Computed values

Q: What does PBEsol give for Zn2SeS (space group P-4m2)?
A: The magnetic moment is 0.00 μ_B/atom.

Task: estimate the r²SCAN+rVV10 result for NaMgSb (space group P4/nmm).
Answer: magnetic moment 0.00 μ_B/atom

Task: estimate the r2SCAN result for BaSrAlTaO6 (space group F-43m).
Answer: magnetic moment 0.00 μ_B/atom

Q: What does HSE06 give for 2H-CuAlO2 (space group P63/mmc)?
A: The magnetic moment is 0.00 μ_B/atom.

Q: What does r2SCAN give for Ba24Hf5MoO36 (space group P-3) (remark: the magnetic order is undecided)?
A: The magnetic moment is 0.03 μ_B/atom.

Q: What does PBEsol give for Ti3V2Si3 (space group P63/mcm)?
A: The magnetic moment is 0.00 μ_B/atom.

Q: What does r2SCAN give for ScCu3Al2 (space group P-3m1)?
A: The magnetic moment is 0.00 μ_B/atom.

Q: What does r2SCAN give for Rh2SnAs (space group Pmn21)?
A: The magnetic moment is 0.00 μ_B/atom.

Q: What does HSE06 give for CaFeSi2O6 (space group C2/c)?
A: The magnetic moment is 0.00 μ_B/atom.

Task: estimate the r²SCAN+rVV10 result for MgHf(BO3)2 (space group R-3).
Answer: magnetic moment 0.00 μ_B/atom

Q: What does r²SCAN+rVV10 give for Mg4Te3Se (space group Pmm2)?
A: The magnetic moment is 0.00 μ_B/atom.

Q: What does PBEsol give for B32 LiZn?
A: The magnetic moment is 0.00 μ_B/atom.